r2SCAN+D3(BJ) predicts that Sn3SeS3Te2 (space group P3m1) has an average DOS within approximately ±0.2 eV of the Fermi level of 0.208 states/eV per atom.
r2SCAN+rVV10 predicts that Rh8CuNi (space group P4/mmm, no. 123) (P = 16 GPa) has an average DOS within approximately ±0.2 eV of the Fermi level of 1.195 states/eV per atom.